First-principles data

## initially bare amorphous InGaZnO<sub>4</sub>, with O replaced by 2 F at 0.9 per nm², recoil ejection of F from the surface, kick along the outward normal to the F atom, which has 1 F-In and 1 F-Ga bonds to the surface and is outermost, 1.16 nm² cell at 0 K
r2SCAN+rVV10 on r2SCAN geometries results
remark: not checked against measurements; a learned potential made the glass
ΔE for removal of neutral F to infinity (all atoms frozen): 5.84 eV

## initially bare amorphous HfO<sub>2</sub>, with O replaced by 2 Br at 0.8 per nm², recoil ejection of Br from the surface, Br bonded to 2 Hf atoms of the slab and 0.40 Å lower than the highest atom, initial velocity along the outward normal, 1.19 nm² supercell, T = 0 K
RPBE on r2SCAN geometries results
remark: not checked against measurements; a learned potential made the glass
ΔE for removal of neutral Br to infinity (all atoms frozen): 4.61 eV

## clean Cu(110) surface after addition of 8.4 Cl/nm², recoil ejection of CuCl from the surface, whole-group outward normal kick of CuCl (shared ligands counted), surface bonds 7 Cu-Cu + 1 Cu-Cl + 2 Cl-Cu, Cu depth 1.82 Å below the highest atom, 0.72 nm² cell at 0 K
r²SCAN results
remark: this method missed its lab check on differences between elements' cohesive energies
unrelaxed removal energy of neutral CuCl (all atoms fixed): 4.00 eV

## clean Ru(10-10) surface after addition of 4.4 O/nm², recoil ejection of O from the surface, O recoil perpendicular to and away from the surface, outermost site, 3 O–Ru surface bonds, cell area 0.92 nm², 0 K
r²SCAN results
remark: this method missed its lab check on differences between elements' cohesive energies
ΔE for removal of neutral O to infinity (all atoms frozen): 5.97 eV

## rearranged form of fluorinated β-Ga2O3(010), with terminal F and bridging F, recoil ejection of O from the surface, O bonded to 4 Ga atoms of the slab and 3.01 Å lower than the highest atom, initial velocity along the outward normal, 1.37 nm² supercell, T = 0 K
PBEsol on r2SCAN geometries results
remark: not checked against measurements
ΔE for removal of neutral O to infinity (all atoms frozen): 8.37 eV

## surface formed when 8.5 Cl atoms per nm² are added to clean Si(100) with p(2×2) dimer buckling, recoil ejection of Cl from the surface, Cl knocked outward at 0° to the surface normal, no atom higher, 1 Cl-Si bond to the substrate, 1.18 nm² supercell at 0 K
r2SCAN+rVV10 on r2SCAN geometries results
remark: the same calculation in r2SCAN missed its lab check on differences between elements' cohesive energies
ΔE for removal of neutral Cl to infinity (all atoms frozen): 4.46 eV

## (101)-oriented α-cristobalite SiO<sub>2</sub> with surface fluorine at an areal density of 4.9 × 10¹⁴ cm⁻², recoil ejection of Si from the surface, Si bonded to 4 O atoms of the slab and 2.44 Å lower than the highest atom, initial velocity along the outward normal, 1.63 nm² supercell, T = 0 K
r²SCAN results
remark: not checked against measurements
ΔE for removal of neutral Si to infinity (all atoms frozen): 21.60 eV

## TiN(100) with 3 Cl substituted for each N at 5.6 per nm², from the bare surface, recoil ejection of TiCl3 from the surface, center-of-mass impulse on TiCl<sub>3</sub> along the outward normal, with its Ti atom 1.39 Å below the highest atom and 2 Ti-Cl bonds to the substrate, cell area 0.71 nm², T = 0 K
r2SCAN+rVV10 on r2SCAN geometries results
remark: not checked against measurements
unrelaxed removal energy of neutral TiCl<sub>3</sub> (all atoms fixed): 3.17 eV